monoclinic yttrium oxide iodide (space group C2/m, monoclinic) by r2SCAN+D4 → electron density-of-states effective mass 2.80 m0, minimum CB to CB+1 separation ΔE$_{min}$ around the CBM 0.01 eV, electron effective mass in the lightest direction 0.88 m0, m*$_e$ along the heaviest axis 8.47 m0, energy separation to the next conduction band at the CBM 0.14 eV, valence-band DOS effective mass 4.31 m0
half-Heusler ScPtSb, (111) slab by r2SCAN+rVV10 (remark: may be polar) → E$_{surf}$ 1.74 J/m2
NaZnP (space group P4/nmm), temperature: 300 by r²SCAN → phonon thermal conductivity κ$_{ph}$ in the direction where it is highest, from the Boltzmann equation with r2SCAN at 300 K 3.59 W/m·K, κ$_{lat}$ along the lowest-conductivity axis (T = 300 K, BTE, r²SCAN) 2.25 W/m·K, κ$_L$,max/κ$_L$,min at 300 K (r2SCAN, BTE) 1.60, direction-averaged phonon thermal conductivity of the isotopically pure crystal at 300 K from the Boltzmann transport equation with r2SCAN 3.17 W/m·K, average phonon linewidth-to-frequency ratio at 300 K from the Boltzmann transport equation with r2SCAN 3.2 %, phonon MFP at 50% of cumulative κ$_L$ at 300 K from the Boltzmann transport equation with r2SCAN 18.0 nm
cubic CaPtSi (space group P2$_1$3, cubic) by r²SCAN → ΔE$_f$ -1.07 eV atom⁻¹